Simulation summary

r2SCAN+SOC run on tetragonal PdRh3 (P4/mmm), (1 1 0) slab, 5.7 Å film (remark: doubtful: it includes the strain energy of another functional's geometry) finished: surface energy = 2.34 J/m²